Formula & System & Theory & Remark & Result \\
\hline
amorphous In-Ga-Zn oxide (In:Ga:Zn = 1:3:2) & O atom (bonded to 1 In, 1 Ga and 2 Zn; 3.66 Å from the defect) at an O vacancy holding one H (charge +1; as H on metal; the missing O was bonded to 1 Ga and 3 Zn; nearest metals Zn at 1.9 Å, Zn at 1.9 Å, Ga at 2.4 Å, Zn at 3.0 Å and Ga at 3.4 Å) & LAK on r2SCAN geometries & such values missed their lab check; a learned potential made the glass & ¹⁷O quadrupolar coupling constant C_Q 1.49 MHz \\
amorphous In-Zn-O with In:Zn = 5:1 & O atom (neighbours In at 2.01 Å (which has 6 O), In at 2.12 Å (6 O), In at 2.16 Å (5 O); 2.68 Å from the defect) at interstitial H (charge -1; as H on metal; nearest metals In at 1.8 Å, Zn at 1.9 Å, In at 2.8 Å, Zn at 2.9 Å and In at 2.9 Å) & HSE06 on r2SCAN geometries & such values missed their lab check; a learned potential made the glass; usually not the lowest form at this charge & ¹⁷O quadrupolar coupling constant C_Q 3.31 MHz; η (EFG) 0.62 \\
amorphous mixed oxide of indium, gallium and zinc in the atomic proportions 1:4:1 & O atom (bonded to 1 In and 2 Ga; 3.99 Å from the defect) at interstitial H (charge +1; as a hydroxyl; nearest metals Ga at 2.3 Å, Zn at 2.4 Å, Zn at 2.4 Å, Ga at 2.7 Å and Ga at 3.0 Å) & r2SCAN & such values missed their lab check; a learned potential made the glass & ¹⁷O quadrupolar coupling constant C_Q 5.59 MHz; η (EFG) 0.45 \\
amorphous mixed oxide of indium, gallium and zinc in the atomic proportions 1:3:6 & O atom (bonded to 3 In and 1 Zn; 3.84 Å from the defect) at an O vacancy holding one H (charge +1; as H on metal; the missing O was bonded to 1 Ga and 3 Zn; nearest metals Zn at 1.7 Å, Zn at 2.1 Å, Ga at 2.7 Å, Zn at 2.7 Å and Ga at 3.5 Å) & HSE06 on r2SCAN geometries & such values missed their lab check; a learned potential made the glass & ¹⁷O quadrupolar coupling constant C_Q 4.82 MHz \\